Relaxed structures from a DFT study of the aqueous cleavage of the Hf-O bond of Hf(OSiH3)2(OH)-OSiH3 (a cluster model of a silicate of Hf) by H2O2 (keeping its O-O bond); 3 further explicit waters

They can include metastable forms and fragments. Learned potentials proposed many of the starting structures.

The reactants' complex (18 H, 1 Hf, 9 O and 3 Si atoms, singlet), relaxed in B3LYP-D4 in a continuum of water:
31
pbc="F F F"
O -1.21 2.068 0.095
Hf -0.214 0.3 0.47
O -1.828 -0.864 0.727
Si -2.541 -2.303 0.976
O 0.094 -0.322 -1.459
Si 0.553 -1.733 -2.155
O 1.121 -0.985 1.283
Si 1.741 -2.27 2.051
O -0.358 1.858 -2.959
O -1.682 2.198 -2.492
O -0.349 1.036 2.652
O 1.606 1.657 0.336
O 1.483 3.41 -1.635
H -0.95 2.934 0.44
H -1.547 -3.329 1.396
H -3.574 -2.199 2.043
H -3.208 -2.788 -0.263
H 0.278 -1.681 -3.614
H 2.006 -1.979 -1.957
H -0.195 -2.878 -1.571
H 1.011 -2.547 3.32
H 1.666 -3.493 1.206
H 3.173 -2.044 2.394
H -0.173 0.99 -2.5
H -1.557 2.227 -1.491
H -1.135 1.539 2.923
H -0.172 0.399 3.363
H 2.483 1.244 0.338
H 1.607 2.36 -0.383
H 1.079 4.248 -1.361
H 0.792 2.949 -2.173

The products' complex (18 H, 1 Hf, 9 O and 3 Si atoms, singlet), relaxed in B3LYP-D4 in a continuum of water:
31
pbc="F F F"
O -1.814 -2.394 -1.278
Hf -0.832 -1.019 -0.204
O -2.159 0.528 -0.231
Si -3.307 1.31 0.627
O -1.383 -1.703 1.603
Si -1.781 -1.715 3.18
O 2.162 1.209 -1.037
Si 2.592 2.75 -1.466
O -0.711 1.196 -2.397
O 0.044 0.075 -1.866
O 1.029 -2.238 -0.414
O 3.395 -1.116 -0.324
O 0.643 0.269 1.022
H -1.8 -2.46 -2.243
H -4.596 0.568 0.592
H -3.533 2.665 0.059
H -2.899 1.459 2.05
H -1.03 -0.67 3.93
H -3.235 -1.457 3.363
H -1.465 -3.036 3.787
H 1.574 3.73 -1.01
H 2.742 2.863 -2.938
H 3.886 3.034 -0.805
H -1.43 1.275 -1.726
H 1.34 0.764 -1.467
H 1.962 -1.851 -0.386
H 1.03 -2.962 -1.06
H 4.014 -1.452 -0.99
H 3.133 -0.216 -0.635
H 1.333 0.725 0.483
H 1.096 -0.131 1.781

An intermediate (18 H, 1 Hf, 9 O and 3 Si atoms, singlet), relaxed in B3LYP-D4 in a continuum of water:
31
pbc="F F F"
O -0.044 1.666 0.399
Hf 0.436 -0.589 0.177
O -0.367 -0.348 -1.733
Si -0.753 0.866 -2.749
O 0.671 -0.636 2.19
Si 0.509 -0.22 3.748
O 2.223 0.248 -0.291
Si 3.31 0.658 -1.423
O 1.348 -2.416 -0.241
O -0.022 -2.818 0.12
O -1.82 -0.623 0.74
O -2.31 1.793 1.888
O -1.095 -2.911 -2.279
H 0.701 2.224 0.673
H -1.044 0.318 -4.103
H -1.962 1.607 -2.293
H 0.358 1.846 -2.883
H 0.698 -1.401 4.636
H 1.513 0.808 4.139
H -0.842 0.343 4.029
H 3.352 2.134 -1.619
H 2.998 0.036 -2.74
H 4.677 0.219 -1.027
H -0.443 -3.042 -0.77
H -0.813 1.901 0.972
H -2.408 -0.774 -0.016
H -2.157 0.189 1.191
H -3.066 2.355 1.654
H -2.244 1.825 2.856
H -0.543 -3.311 -2.968
H -0.86 -1.948 -2.276

An intermediate (18 H, 1 Hf, 9 O and 3 Si atoms, singlet), relaxed in B3LYP-D4 in a continuum of water:
31
pbc="F F F"
O -1.698 -1.291 0.237
Hf 0.406 -0.912 -0.427
O 1.035 -0.889 1.575
Si 2.089 -1.761 2.464
O -0.275 -0.312 -2.262
Si -0.137 -0.074 -3.858
O -0.315 1.252 0.018
Si -1.178 2.288 -0.983
O 0.34 -2.936 -0.681
O 1.687 -2.384 -1.022
O 2.307 0.301 -0.842
O -2.765 0.223 2.111
O -0.242 1.203 2.626
H -1.949 -2.208 0.428
H 3.485 -1.607 1.968
H 2.056 -1.302 3.88
H 1.757 -3.212 2.443
H -1.256 0.764 -4.371
H 1.137 0.62 -4.2
H -0.16 -1.364 -4.604
H -1.509 3.477 -0.163
H -0.326 2.682 -2.123
H -2.422 1.644 -1.453
H -0.308 1.444 1.003
H -2.133 -0.711 0.937
H 2.206 1.26 -0.963
H 2.875 -0.005 -1.568
H -1.967 0.691 2.446
H -3.334 0.919 1.746
H 0.271 1.793 3.199
H 0.323 0.406 2.435

An intermediate (18 H, 1 Hf, 9 O and 3 Si atoms, singlet), relaxed in B3LYP-D4 in a continuum of water:
31
pbc="F F F"
O 1.199 0.946 -1.923
Hf -0.661 0.256 -0.896
O -0.82 1.827 0.357
Si -1.406 3.085 1.201
O -2.041 -0.875 0.085
Si -2.953 -0.992 1.433
O 0.924 -0.344 0.661
Si 1.303 0.365 2.134
O -1.017 -2.758 -1.568
O -0.153 -1.619 -1.831
O 3.551 -0.047 -1.318
O 2.106 -2.267 -0.625
O -1.765 1.029 -2.377
H 1.163 1.156 -2.869
H -1.301 2.845 2.665
H -2.838 3.331 0.875
H -0.645 4.325 0.886
H -3.21 0.349 2.022
H -2.272 -1.825 2.46
H -4.261 -1.624 1.117
H 0.094 0.38 2.981
H 2.357 -0.473 2.751
H 1.804 1.739 1.92
H -1.614 -2.392 -0.874
H 1.286 -2.182 -1.196
H 1.461 -1.136 0.344
H 2.124 0.596 -1.721
H 3.264 -0.963 -1.103
H 4.154 -0.133 -2.073
H 2.152 -3.184 -0.315
H -1.985 0.583 -3.207

An intermediate (18 H, 1 Hf, 9 O and 3 Si atoms, singlet), relaxed in B3LYP-D4 in a continuum of water:
31
pbc="F F F"
O -0.091 -0.117 -2.265
Hf 0.521 0.012 -0.243
O 0.456 0.226 1.777
Si 0.84 -0.003 3.335
O 2.112 -1.221 -0.336
Si 3.512 -1.787 0.262
O -1.713 0.458 0.081
Si -2.502 0.849 1.508
O 1.865 1.567 -0.589
O 0.579 2.273 -0.446
O -0.479 -2.066 0.048
O -0.013 2.47 -3.001
O -2.733 0.076 -2.263
H -0.909 2.789 -3.188
H 0.749 -1.442 3.71
H -0.082 0.755 4.224
H 2.227 0.456 3.624
H 3.453 -1.903 1.746
H 4.651 -0.891 -0.079
H 3.811 -3.135 -0.292
H -3.919 1.092 1.143
H -2.422 -0.272 2.467
H -1.911 2.073 2.084
H -2.262 0.327 -0.763
H 0.383 -0.727 -2.849
H -1.405 -2.168 -0.226
H 0.001 -2.826 -0.316
H -0.096 1.481 -2.917
H 0.339 2.527 -1.395
H -1.774 -0.101 -2.479
H -3.187 -0.774 -2.36

An intermediate (18 H, 1 Hf, 9 O and 3 Si atoms, singlet), relaxed in B3LYP-D4 in a continuum of water:
31
pbc="F F F"
O 1.607 1.512 0.946
Hf 0.464 0.28 -0.252
O -0.965 -1.189 -0.599
Si -2.076 -1.661 -1.696
O 1.947 -0.733 -1.129
Si 2.512 -2.011 -1.964
O -0.034 1.474 -1.765
Si -0.916 2.18 -2.935
O 0.715 -1.158 1.603
O 0.05 -2.431 1.473
O -0.137 -0.258 3.872
O 0.111 2.292 2.979
O -1.269 1.165 0.976
H 2.526 1.282 1.146
H -2.189 -3.144 -1.71
H -3.417 -1.1 -1.376
H -1.706 -1.209 -3.065
H 3.165 -1.565 -3.224
H 3.518 -2.76 -1.163
H 1.409 -2.946 -2.317
H -0.529 1.661 -4.274
H -2.368 1.919 -2.738
H -0.703 3.653 -2.93
H 0.382 -0.808 2.502
H -0.527 -2.232 0.685
H 0.449 -0.504 4.605
H -0.039 0.718 3.768
H 0.822 2.145 2.289
H 0.162 3.216 3.265
H -1.972 0.551 1.24
H -0.992 1.662 1.788

An intermediate (18 H, 1 Hf, 9 O and 3 Si atoms, singlet), relaxed in B3LYP-D4 in a continuum of water:
31
pbc="F F F"
O 1.529 1.634 0.888
Hf 0.395 0.316 -0.223
O 1.884 -0.67 -1.121
Si 2.441 -1.943 -1.97
O -0.979 -1.225 -0.484
Si -1.998 -1.848 -1.595
O -0.189 1.437 -1.761
Si -0.938 1.917 -3.124
O 0.751 -1.043 1.671
O 0.105 -2.331 1.63
O -0.004 -0.07 3.943
O 0.072 2.443 2.932
O -1.332 1.177 1.03
H 2.466 1.458 1.056
H 2.986 -1.5 -3.282
H 3.529 -2.635 -1.227
H 1.355 -2.928 -2.227
H -1.585 -1.474 -2.974
H -2.02 -3.332 -1.501
H -3.386 -1.353 -1.383
H -0.365 1.233 -4.314
H -2.392 1.608 -3.067
H -0.781 3.384 -3.31
H 0.457 -0.66 2.571
H -0.494 -2.184 0.846
H 0.039 0.904 3.789
H 0.639 -0.254 4.646
H 0.765 2.295 2.226
H 0.098 3.378 3.182
H -2.001 0.549 1.343
H -1.047 1.716 1.812

The products' complex (18 H, 1 Hf, 9 O and 3 Si atoms, singlet), relaxed in B3LYP-D4 in a continuum of water:
31
pbc="F F F"
O -2.492 0.89 -0.142
Hf -0.425 0.463 -1.21
O -0.759 -1.353 -0.36
Si -0.905 -2.591 0.672
O -0.586 2.465 -1.555
Si -1.004 4.021 -1.39
O 1.964 -0.856 1.78
Si 2.084 -1.581 3.262
O 1.58 0.264 -1.673
O 0.707 -0.117 -2.819
O -2.023 0.009 -2.771
O 2.814 -1.773 -0.522
O 0.373 1.017 0.835
H -2.72 1.796 0.12
H 0.259 -3.516 0.583
H -1.007 -2.127 2.084
H -2.13 -3.386 0.375
H -1.319 4.64 -2.708
H 0.089 4.816 -0.764
H -2.214 4.159 -0.526
H 3.468 -1.476 3.791
H 1.713 -3.015 3.186
H 1.154 -0.86 4.161
H -2.918 0.352 -2.609
H 2.337 -1.284 0.947
H 0.981 0.334 1.246
H -1.821 0.184 -3.705
H -2.735 0.326 0.61
H 2.331 -1.063 -1.042
H 0.836 1.868 0.889
H 2.368 -2.605 -0.743

The reactants' complex (18 H, 1 Hf, 9 O and 3 Si atoms, singlet), relaxed in B3LYP-D4 in a continuum of water:
31
pbc="F F F"
O 1.712 0.239 -1.291
Hf 0.242 0.381 0.194
O -1.296 -0.144 1.414
Si -2.795 -0.426 1.958
O -0.681 2.003 -0.564
Si -2.014 2.918 -0.724
O 1.339 1.347 1.568
Si 1.497 2.23 2.924
O 0.592 -1.73 -3.469
O 1.952 -1.608 -3.008
O 1.118 -1.613 0.872
O 1.922 -3.392 -0.909
O -0.878 -0.929 -1.327
H 2.353 0.959 -1.381
H -3.243 0.646 2.889
H -2.861 -1.719 2.697
H -3.779 -0.498 0.841
H -2.69 2.654 -2.024
H -1.667 4.364 -0.675
H -2.993 2.643 0.364
H 0.776 1.597 4.063
H 2.931 2.356 3.3
H 0.947 3.6 2.737
H -0.407 -1.233 -2.143
H 2.017 -2.854 -1.731
H 2.805 -3.754 -0.734
H 1.892 -0.821 -2.334
H 0.563 -1.143 -4.247
H 1.447 -2.298 0.213
H 0.597 -2.095 1.533
H -1.399 -1.681 -1.005

A reactant or product on its own (8 H, 1 Hf, 5 O and 2 Si atoms, singlet), relaxed in B3LYP-D4 in a continuum of water:
16
pbc="F F F"
O -1.6 2.375 -1.008
O -0.35 2.596 -0.251
Hf -0.689 0.598 0.163
O -2.407 0.135 1.051
O 0.684 0.174 1.513
Si 1.987 -0.156 2.44
O -0.348 -0.54 -1.413
Si 0.152 -1.662 -2.488
H -2.27 2.875 -0.501
H -3.284 0.442 0.781
H 2.549 1.096 3.01
H 3.043 -0.825 1.635
H 1.604 -1.056 3.56
H 1.516 -1.337 -2.982
H 0.187 -3.009 -1.86
H -0.773 -1.706 -3.65
